First-principles data

| Formula | Symmetry | Method | Distance to the next valence band [eV] |
|---|---|---|---|
| ScRhO₃ | Cmcm | r²SCAN | 0.19 |
| KVTeO₅ | P2₁/c | r²SCAN | 0.00 |
| SrInSnH | P3m1 | r2SCAN+rVV10 | 0.00 |
| Li₂SiSeS₂ | Cmc2₁ | r²SCAN | 0.00 |
| SnRuTe | P2₁/c | r²SCAN | 0.00 |
| C₁₃H₁₃F₃O₃S | Cc | r2SCAN+rVV10 | 0.00 |
| Cu15Nb2V3S20 | P-42m | r²SCAN | 0.01 |
| K₄Au₂SbP | Amm2 | r2SCAN+rVV10 | 0.66 |
| C₆H₁₂PN₃ | R3m | r2SCAN+rVV10 | 0.00 |
| NH₄In(C₂O₄)₂·2H₂O | P6₂22 | r2SCAN+rVV10 | 0.00 |
| C9H9N3O6RbS2V | P-1 | r2SCAN+rVV10 | 0.19 |
| BaSrTeS | R3m | r2SCAN+rVV10 | 0.00 |